First-principles data

Task: estimate the r2SCAN result for a Zn atom (bonded to 5 O; to 4 O without the defect; 3.03 Å from the defect) at interstitial H (charge -1; as H on metal; nearest metals Ga at 1.8 Å, In at 1.9 Å, Ga at 2.7 Å, Zn at 3.0 Å and In at 3.1 Å) in amorphous InGaZnO4 (remark: not checked against measurements; a learned potential made the glass; usually not the lowest form at this charge; without the cell's charged background, about 0.2 eV higher per unit of positive charge; with the core hole its sign may differ).
Answer: Zn 1s binding energy shift without final-state effects, relative to the Zn average in the defect-free film 0.00 eV and Zn 1s BE shift (initial state only, same atom, defective minus pristine) -0.27 eV